DFT results

Formula & Symmetry & System & Theory & Remark & Result \\
\hline
4H-SiC & P63mc & O on C's site next to O on C's site, 4H polytype, charge +1, spin 1/2, on the hexagonal site of C and the hexagonal site of C, about C1 symmetry, nucleus: Si with 1 O at 1.68 Å, 2 C at 1.87 to 1.88 Å and 1 Si at 2.36 Å, 3.06 Å from the atom with the most spin & PBEsol on HSE06 geometries & this charge is never the stable one; the isotropic part lacks core polarization & Fermi-contact hyperfine coupling a for silicon-29 -46.2 MHz; axial component b of the ²⁹Si hyperfine tensor (A∥ = a + 2b) -8.84 MHz \\
α-SnO & P4/nmm, #129 & Er at the Sn position & r2SCAN+rVV10 with HSE06 band edges & a further charge may be stable; this method missed its lab check & maximum stable charge state, q$_{max}$ 1 e; lowest charge state that is stable 0.00 e \\
perovskite CaTiO3 & - & (001) film at 0% biaxial strain, space group Pnma, pseudocubic axes a ≤ b, single domain at 0 K and fixed strain & r2SCAN+rVV10 with PBEsol's Born charges and ε∞ & this method missed its lab check; functionals disagree over twofold along one direction; r2SCAN+rVV10 overestimates undoped CaTiO3's permittivity & smallest eigenvalue of the static dielectric tensor 382; intermediate principal component of the diagonalized static dielectric tensor 405; static dielectric constant ε$_{s}$ (largest principal component) 540 \\
gas-phase DEA channel AsCl$_{2}$(NCO) + e⁻ → AsCl$_{2}$⁻ + NCO & - & - & CCSD(T)//ωB97X-D3(BJ) & not checked against measurements; a ground state's spin is unsure & thermochemical threshold at 0 K 1.50 eV \\
Mo(110), with half a layer of O in threefold hollows (2×1) & - & etch step HF(g) → F (on 2 Mo) + H (on 1 O) (HF splitting its H-F bond, starting over Mo and O), 1.12 nm² cell & r2SCAN+rVV10 & - & q$_{TS}$(Mo) of the reacting atom (Bader) 0.43 e; q$_{TS}$(O) of the reacting atom (Bader) -1.18 e; q$_{TS}$(F) of the reacting atom (Bader) -0.73 e; q$_{TS}$(H) of the reacting atom (Bader) 0.69 e \\
gas-phase reaction WF6(NH2Me) → WF6 + MeNH2 & - & - & PBE0-D3(BJ) & this method missed its lab check & bond dissociation enthalpy (BDE) at 298 K 60.6 kJ/mol; entropy change of the reaction at 298 K and 1 bar 158 J/(mol K) \\
the gas-phase dissociative ionization e⁻ + Ta(NtBu)H3 → TaH3⁺ + NtBu + 2 e⁻ & - & - & CCSD(T)//ωB97X-D3(BJ) & not checked against measurements & thermochemical threshold at 0 K 14.58 eV \\
amorphous In-Ga-Zn-O (In:Ga:Zn = 5:1:6) & - & O atom (bonded to 2 In and 1 Zn; 2.61 Å from the defect) at an O vacancy holding two H (charge 0; as two H on metals; the missing O was bonded to 3 In; nearest metals In at 2.0 Å, In at 2.4 Å, In at 2.5 Å, In at 2.6 Å and In at 3.1 Å) & r²SCAN & not checked against measurements; a learned potential made the glass; includes a lasting rearrangement of the glass; with the core hole its sign may differ & O 1s binding energy shift without final-state effects, relative to the O average in the defect-free film -0.37 eV; O 1s binding energy shift without final-state effects, relative to the same atom in the absence of the defect 0.10 eV \\
bare Cu(100) & - & ordered monolayer of the phosphonic acid C12H27O3P (R-PO(OH)2 → RPO3H* + ½ H2, R = dodecyl) & r2SCAN+rVV10 on rev-vdW-DF2 geometries & this kind of calculation missed its lab check; at one density or more, a proton has passed between the heads, so the equation gives their average form & surface density that minimises the energy per adsorbed molecule (3.94, 4.51 and 5.26 compared) 4.51 molecules/nm² \\
gas-phase reaction VO(OiPr)3 + NH3 → VO(NH2)(OiPr)2 + iPrOH & - & - & transition-state theory on r2SCAN-D4//PBE0-D3(BJ) & not checked against measurements; the barrier from the reactants' complex may be much higher & log10(k′/s⁻¹), with k′ the pseudo-first-order rate constant at 100 Pa co-reactant and 200 °C -5.5; log10(k′/s⁻¹), with k′ the pseudo-first-order rate constant at 100 Pa co-reactant and 300 °C -4.0; log10(k′/s⁻¹), with k′ the pseudo-first-order rate constant at 100 Pa co-reactant and 400 °C -2.9 \\
α-Al$_{2}$O$_{3}$ & - & Fe at the Al position, charge 0, spin 5/2, about C3 symmetry, nucleus: Al with 6 O at 1.85 to 1.98 Å, 3.47 Å from the atom with the most spin, mean of 3 alike & r2SCAN on HSE06 geometries & the isotropic part lacks core polarization & ²⁷Al Fermi contact coupling A$_{iso}$ 1.18 MHz; b(²⁷Al) = (A$_{∥}$ − A$_{iso}$)/2 0.59 MHz \\
process e⁻ + SeH(SH) → SeH + SH⁻ (dissociative attachment, gas phase) & - & - & CCSD(T)//ωB97X-D3(BJ) & not checked against measurements & thermochemical threshold at 0 K 0.05 eV \\
cubic rocksalt (B1) Ga$_{0.75}$Sc$_{0.25}$N with 8.33% indium substitution on the cation sublattice & - & stress-free, one quasi-random Ga32Sc12In4N48 cell & LDA & not checked against measurements & a 4.293 Å \\
alpha-quartz SiO$_{2}$ & P3$_{2}$21, #154 & As at the Si position paired with interstitial H, net spin 1 μB at charge -1 and 0 μB at charge -2, in a metastable form at charge -1 & HSE06 & one charge is never the lowest (negative U); the pair isn't bound at some charges; such barriers missed their lab check, and real ones can be far lower & classical barrier to electron trapping by the defect in charge state -1, from configuration-coordinate curves 0.03 eV; Marcus barrier for conduction-band electron capture by the -1 charge state 0.02 eV \\
a-Ga-Zn-O (cation ratio Ga:Zn = 5:1) & - & Zn atom (neighbours O at 1.96, 1.96, 2.00 and 2.12 Å; H at 1.93 Å; nearest metal Ga at 2.83 Å; 1.93 Å from the defect) at interstitial H (charge 0; as H on metal; nearest metals Zn at 1.9 Å, Ga at 2.2 Å, Ga at 2.8 Å, Ga at 2.9 Å and Ga at 3.0 Å) & HSE06 on r2SCAN geometries & a learned potential made the glass; this form is never the stable one in HSE06 & s-projected atomic spin population (PAW sphere) -0.007 electrons; p-projected spin density integrated over the atomic PAW sphere 0.000 electrons; d-projected spin population within the atomic PAW sphere 0.030 electrons \\
aqueous conversion of [Hf(C2H3O2)(OH)3(H2O)2] (distorted octahedral, singlet, ligand bound by 1 carboxyl O) to [Hf(C2H3O2)(OH)3(H2O)] (octahedral, singlet, ligand bound by 2 carboxyl O) & - & balanced by liquid water; ligand, in any protonation state: acetate & ωB97M-V/SMD//B3LYP-D4 with no outer waters & not checked against measurements & standard Gibbs energy difference (products − reactants) at 25 °C 1.5 kJ/mol \\
bare Cu(111) versus methylated amorphous SiO2 (a model of SiOCH), with 2.8 Si-CH3 and 1.4 OH per nm² & - & initial uptake of bis(cyclopentadienyl)ruthenium after the inhibitor aniline (100 Pa; a full layer wherever it stays), precursor at 10 Pa & transition-state theory on r2SCAN+rVV10 (no better than guessing on published processes) & this method missed its lab check on sticking probabilities; first steps on ideal surfaces, not a film's selectivity; one patch of a glass that a learned potential made; the slab may have a lower form; this approach missed its lab check on selectivity; uptake on Cu(111) is rough; uptake on SiOCH is rough & log10(R_Cu(111)/R_SiOCH) for uptake at 150 °C -15.3; log10(R_Cu(111)/R_SiOCH) for uptake at 250 °C -13.2; log10(R_Cu(111)/R_SiOCH) for uptake at 350 °C 11.1 \\
polar orthorhombic (Pca21) Hf$_{0.5}$Zr$_{0.5}$O$_{2}$ with Y on 6.25% of the cation sites and compensating vacancies on 1.56% of the O sites & - & (111) film at +3% biaxial strain, one quasi-random Hf15Zr15Y2O63 cell, single domain, axis 1 the long one and 3 along the polarization as counted from fluorite & r2SCAN+rVV10 & not checked against measurements & piezoelectric tensor element e33 -1.92 C/m2; piezoelectric tensor element e31 -3.38 C/m2; piezoelectric tensor element e32 -2.65 C/m2; piezoelectric tensor element e15 -0.45 C/m2; piezoelectric tensor element e24 0.76 C/m2 \\
gaseous (hexafluoroacetylacetonato)(vinyltrimethylsilane)copper (Cu(hfac)(vtms)) & - & C atom (bonded to 2 H, C and Cu), isolated molecule & RPBE ΔSCF on r2SCAN+rVV10 geometries & its lab check passed, but lacked some of these elements & binding energy E$_{b}$ of the carbon 1s level with respect to the vacuum level on a scale anchored to one measured peak 290.53 eV; C 1s binding energy shift relative to C bonded to 4 H in gas-phase CH$_{4}$ -0.31 eV \\
H_i near the Al$_{2}$O$_{3}$/Al$_{0.25}$Ga$_{0.75}$N(0001) interface & - & 3.8 Å into the amorphous Al2O3 from interface 1, the Ga face, (0001), of Al0.25Ga0.75N against Al2O3, bonded to 1 O at charge +1, bonded to 2 Al at charge -1 & HSE06 & one site in one model; its depth differs with its charge; this method missed its lab check & energy of the +1/-1 transition level relative to the valence-band edge of Al$_{0.25}$Ga$_{0.75}$N 3.02 eV; E$_{c}$ − E(+1/-1), Al$_{0.25}$Ga$_{0.75}$N 0.69 eV; +1/-1 CTL referenced to the VBM of amorphous Al$_{2}$O$_{3}$ 3.55 eV; CTL (+1/-1) depth below the a-Al$_{2}$O$_{3}$ CBM 1.89 eV \\
loss of one H from BHOC(CH$_{3}$)(CHC(CH$_{3}$)(O))* to form BOC(CH$_{3}$)(CHC(CH$_{3}$)(O))* and H* on rhodium (211) & - & - & optB88-vdW//rev-vdW-DF2 & the same calculation in rev-vdW-DF2 missed its lab check; a bond is so stretched that an adsorbate may be little more than its pieces & forward activation barrier from the adsorbed reactant 0.00 eV \\
the gas-phase dissociative ionization e⁻ + SbF2Cl → SbF2 + Cl⁺ + 2 e⁻ & - & - & B2GP-PLYP-D3(BJ)//ωB97X-D3(BJ) & not checked against measurements & thermochemical threshold at 0 K 16.45 eV \\
zinc-blende SiGe & - & P at the Ge position paired with a Si monovacancy, an ordered alloy, in its lowest form at each charge & HSE06 & not checked against measurements & relaxation volume ΔV$_{rel}$ of the 0 charge state -18.0 Å^3; minimum dE_f/dε over defect orientations for biaxial tensile strain in the (001) plane, charge state 0 81 meV/%; upper bound over defect orientations of the formation energy change per unit tensile biaxial strain in the (001) plane, defect charge 0 207 meV/%; dE_f/dε for uniaxial stress ∥ [110] (ε > 0 in tension, q = 0, min. over orientations) -3 meV/%; strain sensitivity of the defect formation energy under [110] uniaxial tensile stress, signed maximum over orientations (q = 0) 202 meV/% \\
antipolar Pbca HfO$_{2}$ (010) slab in vacuum (6 cation layers) & - & indexed on a 10.0 × 5.2 × 5.0 Å cell, at -1.5% biaxial strain, bare & r2SCAN+rVV10 & not checked against measurements; the k-mesh can miss a band edge & mean ionization potential (IP) of the top and bottom surfaces 7.73 eV; mean electron affinity of the two faces 3.65 eV; calculated band gap (counting any surface states) 4.09 eV \\